DFT results

Cd6ZnS7 [No. 119] | Stillinger-Weber (force field) | min. optical phonon freq. at Γ (imag. as negative): 43.72 cm-1
W5Ta [No. 65] | MACE-MPA-0 (machine-learned potential) | min. optical phonon freq. at Γ (imag. as negative): 63.46 cm-1
Li4Ag2ZnSi [No. 160] | MACE-MPA-0 (machine-learned potential) | min. optical phonon freq. at Γ (imag. as negative): 66.21 cm-1
Nb2Mo [No. 69] | GGA-PBEsol | min. optical phonon freq. at Γ (imag. as negative): 142.0 cm-1
Zn2HgSeTe2 [No. 119] | PET-OMAD-S (machine-learned potential) | min. optical phonon freq. at Γ (imag. as negative): 29.53 cm-1
LaHfCoAu [No. 38] | PET-OMat-S (machine-learned potential) | min. optical phonon freq. at Γ (imag. as negative): 13.65 cm-1
Th2Si [No. 140] | r2SCAN meta-GGA | min. optical phonon freq. at Γ (imag. as negative): -62.66 cm-1
magnesium iodide, sheet | GGA-PBEsol | min. optical phonon freq. at Γ (imag. as negative): 62.53 cm-1
CdZnCl4, sheet, in-plane strain: +0.5%, biaxial | GGA-PBE | min. optical phonon freq. at Γ (imag. as negative): 54.16 cm-1
B2NP [No. 160] | SevenNet-0 (machine-learned potential) | min. optical phonon freq. at Γ (imag. as negative): 264.9 cm-1
cobalt aluminate [No. 227] | DFT-LDA (remark: not the ground state) | min. optical phonon freq. at Γ (imag. as negative): 198.3 cm-1
GeSi3 [No. 160], at 4 GPa | SCAN | min. optical phonon freq. at Γ (imag. as negative): 79.29 cm-1
SnSi3O8 [No. 5] | GGA-PBE | min. optical phonon freq. at Γ (imag. as negative): 69.07 cm-1 | ⟨ε∞⟩: 2.469 | n∞ (orientational average): 1.571
Ge3Si5 [No. 38], (001) biaxial strain, ε = +1.5% | GFN1-xTB (tight binding) | min. optical phonon freq. at Γ (imag. as negative): 67.99 cm-1
InAlO3 [I4/mcm] | GGA-PBE | min. optical phonon freq. at Γ (imag. as negative): -261.9 cm-1
La2ZnNbO6 [P4/mmm] | PET-OMat-S (machine-learned potential) | min. optical phonon freq. at Γ (imag. as negative): -106.7 cm-1